Simulation summary

TASK predicts that C on Si's site near the interface of nitrided SiO2 on the polar faces of 4H-SiC (6.4 Å into the 4H-SiC from interface 2, the C face, (000-1), of 4H-SiC against nitrided SiO2, at a site bonded to 4 C) (remark: one site in one model; shallow levels aren't counted) has a charge state stable throughout the bandgap of 4H-SiC of 0.00 e.